C substituting for Si close to the interface between SiO2 and 4H-SiC(11-20) (d = 0.9 Å into 4H-SiC (interface 1), bonds to 3 C + 1 O) was studied in HSE (remark: one site in one model; one charge is only metastable; this method missed its lab check; includes rebonding), where its ε_vert(+1 → 0) − E_VBM of 4H-SiC equals 1.51 eV, its E_rel (q: +1 → 0, after the vertical transition) equals 1.78 eV and its mass-weighted atomic displacement on charge capture or emission, ΔQ (+1/0) equals 3.9 amu^½ Å.
Within HSE, a Si vacancy near the Al2O3/4H-SiC(0001) interface (d = 0.8 Å into 4H-SiC at interface 1 (Si face (0001) facing Al2O3), bonds to 3 C + 1 O) (remark: one site in one model; a metastable level; the defect moves or rebonds away from this site; includes a wider rearrangement of the stack; not converged with the cell's size; this method missed its lab check; includes rebonding) is found to have an ε_vert(-2 → -3) − E_VBM of 4H-SiC of 3.07 eV, an E_rel (q: -2 → -3, after the vertical transition) of 2.32 eV and a mass-weighted atomic displacement on charge capture or emission, ΔQ (-2/-3) of 15.5 amu^½ Å.